[r2SCAN on HSE06 geometries] zircon (ZrSiO4), silicon-site aluminum (AlSi), charge +1, spin 1, about C2 symmetry, nucleus: O with 1 Si at 1.63 Å and 2 Zr at 2.12 to 2.34 Å, 2.79 Å from the atom with the most spin, mean of 2 alike (remark: a lower, rearranged state exists): ¹⁷O NQCC = 2.63 MHz, N↑ − N↓ in the atom's Voronoi cell = 0.044 electrons
[DD-r2SCAN] IGZO in P2/m, gallium-site aluminum complexed with zinc-site lithium (AlGa–LiZn), ordered cations, spin moment of 1 μB in the 0 charge state and 0 μB in the -1 charge state (remark: the pair isn't bound at some charges; from an extrapolated curve; such values missed their lab check): E(q = 0, Req of q = -1) − E(q = 0, Req of q = 0) = 1.10 eV, Huang–Rhys factor in charge state 0, starting from the geometry of charge state -1 = 29
[r2SCAN ΔSCF on r2SCAN+rVV10 geometries] hydroxylated α-Al2O3(0001), with 15.3 bridging OH per nm², Sb atom (in Cl2Sb; bonded to 2 Cl, and to O of the surface) of the adsorbed product of the step O-H* + SbCl3 → O-SbCl2* + HCl, coverage 0.73 per nm² (remark: its lab check passed, but had no case like this; its calibration, in a metal, may not carry over; the product may have lower forms; less sure, as electrons probably drifted into a level that the hole pulls down): BE(Sb 3d5/2) relative to E_vac of the surface prior to adsorption (single-line experimental calibration) = 534.54 eV
[HSE06 on r2SCAN geometries] amorphous In-Zn oxide (In:Zn = 2:1), In atom (bonded to 5 O; 2.93 Å from the defect) at an O vacancy (charge +2; the missing O was bonded to 2 In and 1 Zn; nearest metals Zn at 1.5 Å, In at 2.1 Å, Zn at 2.7 Å, In at 2.9 Å and Zn at 3.1 Å) (remark: such values missed their lab check, which had only other elements; a learned potential made the glass; the sign means little, as η is near 1): ¹¹⁵In C_Q = -251 MHz
[DD-PBE0 on HSE06 geometries] HfZrO4 in Pc, Al on Zr's site next to W on Hf's site, polar orthorhombic phase, Hf and Zr in alternate (001) planes, charge +2, spin 1/2, about C1 symmetry, nucleus: W with 7 O at 1.83 to 2.20 Å, part of the defect, 3.27 Å from the atom with the most spin (remark: transition-metal guests' couplings missed their lab check; the PAW potential made test molecules' isotropic parts too large; the isotropic part lacks core polarization): tungsten-183 isotropic HFCC = -1.59 MHz
[r2SCAN+rVV10] (0001)-oriented wurtzite Al0.86Sc0.14N between short-circuited nitrogen-terminated TaN(111) electrodes, 8 cation layers thick, ordered alloy with zigzag minority-cation chains, rock-salt TaN strained to match the film, abrupt single-domain model, interface with the polarization pointing away from it (remark: not checked against measurements; an electrode reconstructed): 2D density of Sc(film)···Ta(electrode) close contacts = 3.3 per nm², minimum d(Sc–Ta) across the interface (film Sc, electrode Ta) = 3.36 Å, mean separation of film Sc and electrode Ta atoms in contact across the interface = 3.65 Å
[RPBE//rev-vdW-DF2] decomposition of surface-bound Ni(PF3)4 to surface-bound Ni(PF3)3 and PF3 on aluminum-terminated NiAl(100) (remark: this method puts whole depositions too far uphill): reaction energy relative to isolated adsorbed species, without coadsorbate interactions = -1.95 eV
[PBEsol + defect scattering theory] Ni2Si in Pnma, P on Si's site near Si on Ni's site, replacing one 4c Ni atom whose nearest neighbor is Si at 2.29 Å (remark: not checked against measurements; another form has nearly the same energy): direction-averaged residual resistivity per atomic percent in the dilute limit = 25.5 μΩ cm per at.%
[r2SCAN meta-GGA] excess P atom in non-crystalline Mo2C, initially placed in the largest voids and relaxed, averaged over sites (remark: not checked against measurements; a learned potential made the glass): incorporation energy with respect to bulk P = -0.27 eV
[DD-PBE0] H interstitial in an amorphous In-Si mixed oxide (In:Si = 14:1 by moles of metal), N = 152 atoms, sample 1 (remark: a learned potential made the glass; the activation energy is too high, to judge by measurements on In-Ga-Zn oxides): macroscopic migration barrier, highest saddle on the easiest long-range path minus deepest-site energy, q = +1 = 1.28 eV
[LAK on r2SCAN geometries] amorphous In-Ga-Zn oxide (In:Ga:Zn = 2:1:3), H atom (neighbours Zn at 1.61 Å (which has 4 O), Zn at 1.96 Å (4 O), In at 2.43 Å (3 O); nearest O at 2.45 and 2.70 Å) at an O vacancy holding one H (charge -1; as H on metal; the missing O was bonded to 2 In, 1 Ga and 1 Zn; nearest metals In at 1.8 Å, In at 2.2 Å, Ga at 2.4 Å, Zn at 2.8 Å and Zn at 3.4 Å) (remark: such values missed their lab check, which had only other elements; a learned potential made the glass; it may ionize in a larger cell; metals trap two of the electrons, and in HSE06 such forms are almost never as stable as charge +1; includes a lasting rearrangement of the glass): quadrupolar coupling C_Q(²H) = 0.053 MHz, quadrupolar asymmetry parameter ηQ = 0.32
[r2SCAN+rVV10] amorphous Si2N2O slab with 1.7 NH2, 3.4 OH and 3.4 NH per square nanometre, after adsorbing 6.8 HCl per square nanometre, A = 1.18 nm² per surface cell (remark: a rebuilt layer, which a real surface needn't reach; from a provisional projection; one patch of a glass that a learned potential made; the starting surface has a lower form): mean ICOHP of the intact back bonds to N, O before the modification (surface Si bonded to 1 Cl of the added atoms) = -8.31 eV, mean ICOHP of the intact back bonds to N, O after the modification (surface Si bonded to 1 Cl of the added atoms) = -8.21 eV
[harmonic transition-state theory on RPBE//rev-vdW-DF2] the reaction HCOOH* → COOH* + H* on Ru(0001) precovered with 2.5 acac per nm², 1.59 nm² cell, acac: acetylacetonate (remark: any barrier to entering the layer is left out; the saddle is mainly another motion than the bond's breaking): log10(reaction probability per collision from the gas) at 300 °C, site blocking by the layer ignored = -9.6
[DD-PBE0 on HSE06 geometries] bixbyite indium oxide in Ia-3, indium-site rhodium (RhIn), charge +2, spin 1, on the In site with 6 O at a mean 2.18 Å, about Ci symmetry, nucleus: In with 6 O at 2.10 to 2.45 Å, 3.39 Å from the atom with the most spin, mean of 2 alike: indium-115 quadrupole coupling constant eQV_zz/h = 248 MHz, N↑ − N↓ in the atom's Voronoi cell = 0.006 electrons
[r2SCAN meta-GGA] zinc-blende AlP in F-43m, Cu on Al's site: minimum Cu–P interatomic distance in charge state -1 = 2.31 Å, Cu displacement from the ideal lattice site, charge state -1 = 0.03 Å, minimum Cu–P interatomic distance in charge state -2 = 2.29 Å, Cu displacement from the ideal lattice site, charge state -2 = 0.01 Å
[rev-vdW-DF2] step MoO2Br2* + B* → MoO2Br* + BBr* on Mo(321) with a preadsorbed B coverage of 16.2 nm⁻², lateral cell area: 1.11 nm² (remark: this method missed its lab check on clean surfaces' barriers; the search may have missed a lower arrangement of the layer): ΔEa,app (covered − clean), with gas-phase reference states = 2.83 eV